First-principles data

optB88-vdW//rev-vdW-DF2 gives the reaction IrCl(CO)2* → IrCl(CO)* + CO* on Si-terminated IrSi(011) (axes b < a < c) (remark: the same calculation in rev-vdW-DF2 missed its lab check) a barrier height from the adsorbed reactant to the transition state of 0.59 eV.
optB88-vdW//rev-vdW-DF2 gives the decomposition of *CNH to *NH and *C over γ-TiAl(110) with Al termination (remark: the same calculation in rev-vdW-DF2 missed its lab check) a barrier height from the adsorbed reactant to the transition state of 0.60 eV.
optB88-vdW//rev-vdW-DF2 predicts that the reaction MoCpN(CO)* → MoCpN* + CO* on Mo(110) (remark: the same calculation in rev-vdW-DF2 missed its lab check) has a barrier height from the adsorbed reactant to the transition state of 0.75 eV.
rev-vdW-DF2 gives Zn–acac bond cleavage (Zn(acac)* → Zn* + acac*) on the Ru(0001) facet (acac: acetylacetonate) (remark: this method missed its lab check; the saddle has no imaginary mode on a rigid slab) a barrier height from the adsorbed reactant to the transition state of 0.10 eV.
rev-vdW-DF2 predicts that dissociation of adsorbed CH2CH into CH2C* and H* on Si-terminated NiSi2(111) (remark: this method missed its lab check) has a barrier height from the adsorbed reactant to the transition state of 1.48 eV.
r2SCAN+rVV10//rev-vdW-DF2 predicts that the reaction TiCpNCl* → TiCpN* + Cl* on N/Ti-terminated TiN(100) (remark: the same calculation in rev-vdW-DF2 missed its lab check) has a barrier height from the adsorbed reactant to the transition state of 1.23 eV.
optB88-vdW//rev-vdW-DF2 gives the dissociation of Mo(NH2)(CO)4* into Mo(NH2)(CO)3* and CO* on Mo/N-terminated β-Mo2N(001) (remark: the same calculation in rev-vdW-DF2 missed its lab check) a barrier height from the adsorbed reactant to the transition state of 0.13 eV.
optB88-vdW//rev-vdW-DF2 predicts that the loss of one H atom from adsorbed CH3CHOH to the Cu(111) surface, leaving CH2CHOH* and H* (remark: the same calculation in rev-vdW-DF2 missed its lab check) has a barrier height from the adsorbed reactant to the transition state of 0.85 eV.